| compound | symmetry | system | theory | result |
|---|---|---|---|---|
| orthorhombic cesium magnesium telluride (Cs₂Mg₃Te₄) | Ibam, No. 72 | gap: G0W0, wavelength: 589, thickness: 500 | r2SCAN+rVV10 with independent particles and G0W0's gap | spread of the absorption onset energy E_onset between polarisations 0.06 eV; absorption coefficient at 589 nm 0.00 per μm; maximum theoretical power conversion efficiency (PCE) of a solar absorber layer 500 nm thick 0.0 %; high-frequency dielectric constant ε∞ in the independent-particle approximation 4.31; Abbe number Vd 19.8 |
| monoclinic lanthanum yttrium oxide (La₃YO₆) | C2/m, No. 12 | gap: HSE06, wavelength: 420, thickness: 500 | r2SCAN with independent particles and HSE06's gap | spread of the absorption onset energy E_onset between polarisations 0.10 eV; absorption coefficient at 420 nm 0.00 per μm; maximum theoretical power conversion efficiency (PCE) of a solar absorber layer 500 nm thick 0.0 %; high-frequency dielectric constant ε∞ in the independent-particle approximation 4.09; Abbe number Vd 39.1 |
| monoclinic strontium bismuth ruthenium oxide (Sr₂Bi₃RuO₁₂) | C2, No. 5 | gap: HSE06, wavelength: 589, thickness: 500 | r2SCAN with independent particles and HSE06's gap | spread of the absorption onset energy E_onset between polarisations 0.54 eV; absorption coefficient at 589 nm 0.00 per μm; maximum theoretical power conversion efficiency (PCE) of a solar absorber layer 500 nm thick 15.1 %; high-frequency dielectric constant ε∞ in the independent-particle approximation 4.75 |
| monoclinic sodium cerium zirconium oxide (Na₈CeZr₃O₁₂) | C2, No. 5 | gap: HSE06, wavelength: 589, thickness: 500 | r2SCAN with independent particles and HSE06's gap | spread of the absorption onset energy E_onset between polarisations 0.26 eV; absorption coefficient at 589 nm 0.00 per μm; maximum theoretical power conversion efficiency (PCE) of a solar absorber layer 500 nm thick 0.0 %; high-frequency dielectric constant ε∞ in the independent-particle approximation 3.25; Abbe number Vd 39.3 |
| hexagonal MgB₄O₇ | P6₁22, No. 178 | gap: HSE06, wavelength: 150, thickness: 500 | r2SCAN+rVV10 with independent particles and HSE06's gap | spread of the absorption onset energy E_onset between polarisations 0.05 eV; absorption coefficient at 150 nm 0.00 per μm; maximum theoretical power conversion efficiency (PCE) of a solar absorber layer 500 nm thick 0.0 %; high-frequency dielectric constant ε∞ in the independent-particle approximation 2.77; Abbe number Vd 115.4 |
| Mg2HfSe4 | Cmmm | gap: HSE06, wavelength: 589, thickness: 500 | r2SCAN+rVV10 with independent particles and HSE06's gap | spread of the absorption onset energy E_onset between polarisations 1.27 eV; absorption coefficient at 589 nm 4.89 per μm; maximum theoretical power conversion efficiency (PCE) of a solar absorber layer 500 nm thick 25.4 %; high-frequency dielectric constant ε∞ in the independent-particle approximation 7.08 |
| In2Te3 | Cc | gap: G0W0, wavelength: 589, thickness: 500 | r2SCAN+rVV10 with independent particles and G0W0's gap | spread of the absorption onset energy E_onset between polarisations 0.47 eV; absorption coefficient at 589 nm 5.34 per μm; maximum theoretical power conversion efficiency (PCE) of a solar absorber layer 500 nm thick 27.4 %; high-frequency dielectric constant ε∞ in the independent-particle approximation 8.77 |
| Cs2Se2O7 | P1 | gap: HSE06, wavelength: 589, thickness: 500 | r2SCAN with independent particles and HSE06's gap | spread of the absorption onset energy E_onset between polarisations 0.46 eV; absorption coefficient at 589 nm 0.00 per μm; maximum theoretical power conversion efficiency (PCE) of a solar absorber layer 500 nm thick 0.0 %; high-frequency dielectric constant ε∞ in the independent-particle approximation 2.60; Abbe number Vd 48.8 |
| Zn2TeSe | P-4m2 | gap: G0W0, wavelength: 480, thickness: 500 | r2SCAN with independent particles and G0W0's gap | spread of the absorption onset energy E_onset between polarisations 0.09 eV; absorption coefficient at 480 nm 3.32 per μm; maximum theoretical power conversion efficiency (PCE) of a solar absorber layer 500 nm thick 15.1 %; high-frequency dielectric constant ε∞ in the independent-particle approximation 6.53 |